First-principles data

Within DFT (r2SCAN), the Mössbauer hyperfine parameters of 193Ir in Y₄IrAl [F-43m] is found to have an isomer shift against Ir metal (Ir) of 2.63 mm/s.
BiICl₂ [C2/m] was studied in r²SCAN+rVV10, where its band centre from the valence band top (filled shells, Cl 3p) equals -2.21 eV.
Within DFT (r2SCAN), Ba₂RhPtIn₄ [Amm2] is found to have a states at the Fermi level of 0.45 per eV per atom.
KSr₂LaSe₄ [P2/m] was studied in r²SCAN+rVV10, where its energy above hull equals 50 meV/atom, its cohesive energy equals 4.67 eV/atom and its density equals 4.54 g/cm³.